Task: estimate the r2SCAN meta-GGA result for Al$_4$NSb$_3$ in I$\bar{4}$2m, tetragonal (+1.5% uniaxial strain along [110]) (remark: without LO-TO splitting).
Answer: highest optical phonon frequency at Γ 560 cm⁻¹

Task: estimate the r2SCAN+D3(BJ) result for Hf$_2$TaSe$_4$Te$_2$ in C2/m, monoclinic (remark: without LO-TO splitting).
Answer: highest optical phonon frequency at Γ 225 cm⁻¹

Task: estimate the r2SCAN meta-GGA result for Rb$_4$KH$_5$ in R$\bar{3}$m, rhombohedral (-3% biaxial strain in the (0001) plane) (remark: without LO-TO splitting).
Answer: highest optical phonon frequency at Γ 793 cm⁻¹

Q: What does DFT (PBEsol) give for GaB2NAs2 in P3m1 (at 1.5 GPa) (remark: without LO-TO splitting)?
A: The highest optical phonon frequency at Γ is 917 cm⁻¹.

Task: estimate the r2SCAN meta-GGA result for Mg2SnSiP4 in I-4 (remark: without LO-TO splitting).
Answer: highest optical phonon frequency at Γ 461 cm⁻¹

Q: What does rVV10 give for Ti$_2$Te$_3$ in R$\bar{3}$m, rhombohedral (remark: without LO-TO splitting)?
A: The highest optical phonon frequency at Γ is 226 cm⁻¹.

Task: estimate the PET-OMat-S (machine-learned potential) result for Ta2VC3 in P4/mmm (remark: without LO-TO splitting).
Answer: highest optical phonon frequency at Γ 747 cm⁻¹

Task: estimate the PET-OMat-S (machine-learned potential) result for In$_4$GaP$_4$As in Imm2, orthorhombic (remark: without LO-TO splitting).
Answer: highest optical phonon frequency at Γ 327 cm⁻¹

Task: estimate the r2SCAN meta-GGA result for LiHS in Ama2 (on the lattice of LiHSe) (remark: without LO-TO splitting).
Answer: highest optical phonon frequency at Γ 2661 cm⁻¹

Task: estimate the DFT (PBEsol) result for Mg2CaBN3 in P63/mmc (remark: without LO-TO splitting).
Answer: highest optical phonon frequency at Γ 1723 cm⁻¹

Task: estimate the MACE-MPA-0 (machine-learned potential) result for Ir2AgAuSn8 in I4/mmm (+2.25% shear strain between [001] and [100]) (remark: without LO-TO splitting).
Answer: highest optical phonon frequency at Γ 145 cm⁻¹

Task: estimate the HSE06 hybrid DFT result for Ba$_3$SrTa$_2$O$_9$ in P$\bar{3}$m1, trigonal (+2.4% biaxial strain in the (10-10) plane, other dimensions held) (remark: without LO-TO splitting).
Answer: highest optical phonon frequency at Γ 824 cm⁻¹